| crystal | case | functional | remark | result |
|---|---|---|---|---|
| silicon (100) surface in the 2×1 reconstruction with one fluorine atom at each end of every dimer | etch step (*Si)2(*SiF)SiF + HF(g) → (*Si)(*SiF)SiF2 + *SiH (HF breaking the Si-Si back bond; doped with P; P in place of a subsurface Si, two bonds from the site), cell area 1.18 nm² | RPBE//r2SCAN+rVV10 | r2SCAN+rVV10 missed its lab check on barriers; a state is metallic, and so sensitive to the k-mesh; for very heavy doping, and the dopant's effect is uncertain by about 0.1 eV | activation barrier (from the adsorbed state) 1.59 eV; transition-state energy (relative to the separated reactants) 1.59 eV; reverse barrier 1.67 eV |
| a-SiO2 with a surface OH coverage of 4.1 per nm² | reaction C2H3O2* + H2O → AcOH + OH* at a full inhibitor layer of acetic acid (bound by AcOH + OH* → C2H3O2* + H2O; 3.4 per nm²), surface cell area 1.45 nm² | optB88-vdW//r2SCAN+rVV10 | r2SCAN+rVV10 missed its lab check on layers' densities and losses; one patch of a glass that a learned potential made; the saddle covers only part of the step; the slab has a lower form | activation barrier (from the adsorbed state) 0.59 eV; transition-state energy (relative to the separated reactants) -0.02 eV |